Computed values

elementary step RhCl3* → RhCl2* + Cl* on the I-precovered (8.2 per nm²) Si-terminated RhSi(011) surface of MnP type, axes b < a < c, surface cell area 1.58 nm² | harmonic transition-state theory on optB88-vdW//rev-vdW-DF2 (remark: the same calculation in rev-vdW-DF2 missed its lab check on clean surfaces' barriers; the layer rearranges into a higher form than its reference, and a lower one may exist; the saddle has no imaginary mode on a rigid slab; may be too fast, as any rise to the separated fragments isn't counted) | log10 of the forward rate constant in s⁻¹ (200 °C): 5.7 | log10 of the forward rate constant in s⁻¹ (300 °C): 7.0 | log10 of the forward rate constant in s⁻¹ (400 °C): 7.8
amorphous oxide of In and Ga in the atomic ratio 1:2, H on metal at an O vacancy holding one H (charge -1; with two electrons trapped on metals) | HSE06 on r2SCAN geometries (remark: such values missed their lab check, which had only other elements; a learned potential made the glass; some sites may ionize in a larger cell; some sites aren't minima in HSE06; some sites include a lasting rearrangement of the glass; most sites are probably less stable than at charge +1) | size of the quadrupole coupling C_Q of ²H (mean over 25 sites): 0.075 MHz | size of the quadrupole coupling C_Q of ²H (lowest of 25 sites): 0.042 MHz | size of the quadrupole coupling C_Q of ²H (highest of 25 sites): 0.097 MHz | scatter (1σ) of the size of the quadrupole coupling C_Q of ²H (over 25 sites): 0.016 MHz | size of the quadrupole coupling C_Q of ²H (mean over the 9 sites where it's bonded to 1 Ga): 0.081 MHz | size of the quadrupole coupling C_Q of ²H (mean over the 6 sites where it's bonded to 2 Ga): 0.082 MHz
wurtzite gallium mononitride (P63mc, hexagonal), iron–lithium defect pair (Fe(Ga)–Li(Ga)), charge -1, spin 3, about Cs symmetry, nucleus: Ga with 4 N at 1.93 to 1.95 Å, 3.19 Å from the atom with the most spin, mean of 2 alike | hybrid DFT (HSE06) (remark: a state with opposed spins is lower; not HSE06's ground state) | quadrupole coupling eQVzz/h of ⁶⁹Ga: 13.6 MHz | field-gradient asymmetry η: 0.18 | net spin on the atom (in its Voronoi cell): 0.002 electrons | net s spin on the atom (in its PAW sphere): -0.004 electrons | net p spin on the atom (in its PAW sphere): -0.006 electrons | net d spin on the atom (in its PAW sphere): 0.012 electrons
diamond cubic elemental silicon, zinc–iron defect pair (Zn(Si)–Fe(i)), minimum-energy configuration at every charge state | DD-r2SCAN | relaxation volume (charge 0): 6.3 Å³ | slope of the formation energy with tensile biaxial strain in the (001) plane (charge 0): -50 meV/% | slope of the formation energy with tensile strain under uniaxial stress along [110] (charge 0, minimum over orientations): -43 meV/% | slope of the formation energy with tensile strain under uniaxial stress along [110] (charge 0, maximum over orientations): -3 meV/%
amorphous In-Ga-Zn-O (In:Ga:Zn = 3:2:1), O atom (bonded to 3 In and 1 Zn; 3.43 Å from the defect) at interstitial H (charge -1; as a hydroxyl; nearest metals Ga at 2.3 Å, In at 2.5 Å, Ga at 2.5 Å, In at 2.6 Å and In at 2.9 Å) | DFT (r2SCAN) (remark: such values missed their lab check; a learned potential made the glass; metals trap two of the electrons, and in HSE06 such forms are almost never as stable as charge +1; includes a lasting rearrangement of the glass) | quadrupole coupling C_Q of ¹⁷O: 2.90 MHz | field-gradient asymmetry η: 0.20
monoclinic InGaZnO4 (IGZO) (P2/m, no. 10), Tc substituting for Ga, Ga and Zn ordered in rows, charge 0, spin 2, about Cs symmetry, nucleus: Zn with 4 O at 1.97 to 2.03 Å, 3.14 Å from the atom with the most spin, mean of 2 alike | PBEsol on HSE06 geometries | quadrupole coupling eQVzz/h of ⁶⁷Zn: 10.2 MHz | net spin on the atom (in its Voronoi cell): 0.008 electrons
bare α-Al2O3(0001), reaction WF5* → WF4* + F* (further dissociation; following WF6 → WF5* + F*; the grafted W is bonded to three O of the surface), 1.37 nm² cell | RPBE//r2SCAN+rVV10 (remark: not checked against measurements; a lower path may exist; the starting surface has a lower form) | activation barrier: -0.04 eV | reverse barrier: 0.66 eV | overall barrier (largest rise from any state to a later one): 0.00 eV
amorphous In-Ga-Zn-O (In:Ga:Zn = 1:4:1), O atom (bonded to 3 Ga and 1 Zn at 1.96 to 2.01 Å), pristine structure from quench run 5 | HSE06 on r2SCAN geometries (remark: such values missed their lab check; a learned potential made the glass) | quadrupole coupling C_Q of ¹⁷O: -2.86 MHz
amorphous oxide of Ga and Zn in the atomic ratio 1:1, O atom (bonded to 1 Ga and 3 Zn; 3.19 Å from the defect) at an O vacancy (charge +2; the missing O was bonded to 1 Ga and 3 Zn; nearest metals Ga at 2.1 Å, Zn at 2.7 Å, Zn at 2.8 Å, Zn at 2.9 Å and Ga at 3.2 Å) | DFT (r2SCAN) (remark: such values missed their lab check; a learned potential made the glass; includes a lasting rearrangement of the glass) | quadrupole coupling C_Q of ¹⁷O: 2.16 MHz | field-gradient asymmetry η: 0.73
Y-doped polar orthorhombic Hf0.5Zr0.5O2 (Pca2₁) with Y on 12.5% of cation sites and charge-compensating vacancies on 3.12% of O sites, epitaxially strained to the (111) plane of the polar phase at -2% biaxial strain, in its own lowest-energy orientation, single Hf14Zr14Y4O62 SQS | HSE06 on r2SCAN+rVV10 geometries (remark: not checked against measurements) | energy relative to the polar Pca21 film: -0.4 meV per formula unit
sinoite (disilicon dinitride oxide), copper substitutional on silicon (Cu(Si)), spin magnetic moments of 2 and 1 μB in charge states -1 and -2, respectively | DD-r2SCAN (remark: such barriers missed their lab check, and real ones can be far lower) | classical capture barrier from the configuration-coordinate curves (hole capture at charge -2): 2.48 eV | Marcus capture barrier (hole capture at charge -2): 2.03 eV
bare Rh(111), C atom (in C4H10NSi; bonded to 3 H and C; one of 2 alike) of reacted SiH3(NEt2) (split into C4H10NSi (on Rh) and 3 × H (on Rh)), coverage 1.01 per nm² | RPBE ΔSCF on r2SCAN+rVV10 geometries (remark: its lab check passed, but had no case like this; other products may be lower; the hole is probably overscreened in this small cell; a charge-transfer final state, so the main line may lie higher) | core-level C 1s binding energy (from the Fermi level, calibrated to one measured line): 284.68 eV
an SnS-type monolayer of SiGeSeTe (Si and Se above, Ge and Te below), relaxed from a polar start | PBEsol with spin-orbit coupling (remark: not checked against measurements; another form is lower than the polar one) | valence band maximum relative to the vacuum above (at 0.74 of the way from Γ to X): -4.272 eV | conduction band minimum relative to the vacuum above (at 0.15 of the way from X to S): -3.781 eV
dissociation of adsorbed HCOOH into adsorbed COOH and H on PF3-precovered Mo(110) (3.6 PF3 per nm²), surface cell area 1.12 nm² | harmonic transition-state theory on RPBE//rev-vdW-DF2 | log10 of the forward rate constant in s⁻¹ (200 °C): 12.6 | log10 of the forward rate constant in s⁻¹ (300 °C): 12.9 | log10 of the forward rate constant in s⁻¹ (400 °C): 13.0 | log10 of the backward rate constant in s⁻¹ (300 °C, per site at unit coverages): 5.3
transition state of the gas-phase protolysis Rh(CH2CHCHCH2)Cp + CH3OH → Rh(CH2CHCHCH2)(CH3O) + CpH, on the singlet potential energy surface | ωB97X-D3(BJ) | magnitude of the imaginary frequency: 1117 cm-1 | total Hirshfeld charge on the first reactant's atoms: 0.09 e
beta-trisilicon tetranitride, germanium–silicon defect pair (Ge(Si)–Si(N)), charge +2, Cs symmetry, local vibrational mode: the 3rd highest of 3, mostly of atoms other than the defect's Si, in a phonon gap | DFT (r2SCAN) (remark: its lab check passed, but had no case like this; may lie within the host's longitudinal optical band) | harmonic wavenumber: 760 cm-1 | harmonic wavenumber (³⁰Si in place of ²⁸Si at the defect's Si): 760 cm-1
α-cristobalite SiO2(101) with 4.9 single silanols per nm², loss peak (mostly the bend of OH bonded to Hf and Si) in the infrared difference spectrum (after less before, reacting groups only, field normal to the surface, 20 cm-1 line width) of the step O-HfCl3* + tBuOH → O-HfCl2(OtBu)* + HCl (earlier: HfCl4 binds at O-H and loses Cl as HCl), 1.6 nm² cell | r2SCAN+rVV10 (remark: such values missed their lab check in r2SCAN+rVV10; the product may have lower forms) | harmonic wavenumber: 1131 cm-1
gaseous Si(OH)2(OEt), name: ethoxodihydroxosilicon | G0W0@ωB97X-D3(BJ)//ωB97X-D3(BJ) (remark: not checked against measurements) | binding energy of occupied level 1 (counted from the highest, with levels of like energy grouped): 8.2 eV | binding energy of occupied level 2 (counted from the highest, with levels of like energy grouped): 11.1 eV | binding energy of occupied level 3 (counted from the highest, with levels of like energy grouped): 11.3 eV | binding energy of occupied level 4 (counted from the highest, with levels of like energy grouped): 11.8 eV | binding energy of occupied level 5 (counted from the highest, with levels of like energy grouped): 12.6 eV | binding energy of occupied level 6 (counted from the highest, with levels of like energy grouped): 12.8 eV
the aqueous cleavage of the Ta-O bond of TaO(OH)2-OTaO(OH)2 (a cluster model of Ta2O5) by H2SO4, 3 further explicit waters, etchant at 1 mol/L, its parts already together, an alternative to the lowest path found, a path on which the metal first binds the new group | LC-ωPBE-D3(BJ)/SMD//B3LYP-D4 (remark: this method missed its lab check; the metal has fewer neighbors than in many solids, so may react far more easily than its film; the metal may hold too few waters; ωB97M-V's barriers on metals are below measured ones; forms with a further bridge, which can be much lower, were left out) | Gibbs energy barrier at 25 °C (largest rise from the reactants or any minimum reached first): 60.6 kJ/mol
monoclinic zirconium(IV) oxide, tellurium substitutional on oxygen (Te(O)), charge +1, spin 1/2, on the O site with 3 Zr at a mean 2.09 Å, about C1 symmetry, nucleus: O with 3 Zr at 2.07 to 2.22 Å, 3.03 Å from the atom with the most spin | PBEsol on HSE06 geometries (remark: this charge is never the stable one) | isotropic ¹⁷O hyperfine coupling a: -5.44 MHz | axial ¹⁷O hyperfine coupling b (A∥ = a + 2b): -2.91 MHz | quadrupole coupling eQVzz/h of ¹⁷O: 1.12 MHz | net spin on the atom (in its Voronoi cell): 0.023 electrons
titanium disilicide (Fddd, orthorhombic), Cl randomly substituted for Si, defect-to-lattice-site ratio 6.2:100, corresponding to 9% of the silicon positions | r2SCAN on PBEsol geometries | rough share of the projected density of states at the Fermi level (on Ti): 79 % | rough share of the projected density of states at the Fermi level (on Si): 18 % | rough share of the projected density of states at the Fermi level (on Cl): 3 %
InMe3 adsorbed on Pt(111), with a quarter layer of O in fcc hollows (2×2), coverage 0.94 per nm², reacted: split into InCH3 (on O and Pt), CH3 (on Pt) and CH3 (on O), 2 In-C bonds opened | vdW-DF2 (remark: not checked against measurements; other products may be lower) | reactive adsorption energy from the gas (negative if exothermic): -3.17 eV
zinc-blende CdTe (F-43m), Cl on Te's site next to a vacancy of Cd, charge -1, atom: Te with 3 Cd at 2.77 to 2.79 Å, 2.5 Å from the defect | DFT (r2SCAN) | Bader charge of Te (ground state): -0.52 e | change in the Bader charge of Te (from the perfect crystal): 0.08 e
the reaction Nb(CH3)3Cl2* → Nb(CH2)(CH3)2Cl2* + H* on Si-terminated NbSi2(10-12) precovered with 5.2 I per nm², 1.53 nm² cell | harmonic transition-state theory on RPBE//rev-vdW-DF2 (remark: may be too fast, as any rise to the separated fragments isn't counted) | log10 of the reaction probability per collision from the gas (300 °C, if the layer doesn't block it): -23.5